First-principles data

Task: estimate the PBE0 result for ScZn3InO6 (R3m).
Answer: calculated largest eigenvalue gap in the neighborhood of the Fermi level 3.761 eV and calculated energy gap between occupied and unoccupied states 3.761 eV

Task: estimate the HSE06 result for 2H-molybdenum(IV) telluride (P63/mmc).
Answer: calculated largest eigenvalue gap in the neighborhood of the Fermi level 1.189 eV and calculated energy gap between occupied and unoccupied states 1.189 eV
Experiment gives it a band gap of 1.0 eV (single crystal, resistivity versus temperature).